DFT results

Q: What does r²SCAN+rVV10 give for MgNiIn4(103) surface in No. 140 (nonmagnetic calculation)?
A: The electron work function is 4.11 eV.

Q: What does r²SCAN give for Zr5Os(100) surface in No. 12?
A: The electron work function is 3.53 eV.

Q: What does r²SCAN+rVV10 give for Zr2Se3(131) surface in No. 12?
A: The electron work function is 3.91 eV.

Task: estimate the r²SCAN result for Ti4SiC2(130) surface in No. 63.
Answer: electron work function 4.15 eV

Task: estimate the r²SCAN result for B2 RuGa(110) surface.
Answer: electron work function 4.73 eV

Task: estimate the r²SCAN result for the (001) surface of Zr2NbC2 in C2/m.
Answer: electron work function 2.78 eV

Task: estimate the GGA-PBEsol result for LaAu3In4(111) surface in No. 123.
Answer: electron work function 4.10 eV

Q: What does r²SCAN+rVV10 give for Bi3Te2Se2(100) surface in No. 12?
A: The electron work function is 3.88 eV.

Q: What does r²SCAN give for HfTcB2(301) surface in No. 62?
A: The electron work function is 4.17 eV.

Q: What does r²SCAN give for Sr3CrSe5(11-20) surface in No. 193?
A: The electron work function is 2.96 eV.

Q: What does r²SCAN+rVV10 give for the (102) surface of BaAg in Pnma?
A: The electron work function is 2.55 eV.

Q: What does r²SCAN give for Zr6ON2(120) surface in No. 58?
A: The electron work function is 3.75 eV.

Task: estimate the r²SCAN result for BaGaGe(10-14) surface in No. 194.
Answer: electron work function 3.11 eV

Q: What does r²SCAN give for the (10-10) surface of Zr10In3Bi3 in P-62m?
A: The electron work function is 4.13 eV.

Q: What does r²SCAN give for Sr3CrS5(10-10) surface in No. 193?
A: The electron work function is 2.30 eV.

Task: estimate the r²SCAN result for the (110) surface of Ta3P in P42/n.
Answer: electron work function 3.49 eV

Q: What does r²SCAN give for the (110) surface of ZrRhCu in P4/nmm?
A: The electron work function is 4.14 eV.

Task: estimate the r²SCAN result for the (013) surface of TaRh2 in Pnma.
Answer: electron work function 4.87 eV

Task: estimate the r²SCAN result for Pd4InGe(114) surface in No. 62.
Answer: electron work function 4.68 eV

Q: What does r²SCAN give for the (112) surface of LaHgSn2 in P4/mmm?
A: The electron work function is 3.49 eV.

Task: estimate the r²SCAN result for alpha-tantalum hemicarbide(01-12) surface.
Answer: electron work function 3.71 eV

Task: estimate the r²SCAN result for Hf2Ta2Al3(21-31) surface in No. 191.
Answer: electron work function 4.08 eV

Q: What does r²SCAN give for the (20-1) surface of Ni7PtGe8 in P-1 (no spin)?
A: The electron work function is 4.87 eV.

Q: What does r²SCAN give for CeV2O5(121) surface in No. 55?
A: The electron work function is 3.88 eV.

Q: What does r²SCAN give for the (20-21) surface of Pm3Er in P63/mmc?
A: The electron work function is 3.05 eV.

Q: What does r²SCAN give for HfMn6Ge6(10-11) surface in No. 191?
A: The electron work function is 4.58 eV.

Q: What does r²SCAN give for Sc6Al2O(111) surface in No. 225?
A: The electron work function is 3.74 eV.

Task: estimate the r²SCAN result for Y3Cu2Al7(01-15) surface in No. 166.
Answer: electron work function 3.65 eV

Q: What does r²SCAN give for arsenopyrite-type rhodium diantimonide(100) surface?
A: The electron work function is 4.77 eV.

Task: estimate the r²SCAN result for the (11-22) surface of AlB2-type TiB2 in P6/mmm.
Answer: electron work function 4.33 eV
In the lab, TiB2 (P6/mmm) shows a work function of 3.95 eV (probably effective work function, thermionic emission).

Task: estimate the r²SCAN result for GdPd(101) surface in No. 63.
Answer: electron work function 3.23 eV

Q: What does r²SCAN give for Mn2CuAl3(131) surface in No. 65?
A: The electron work function is 4.53 eV.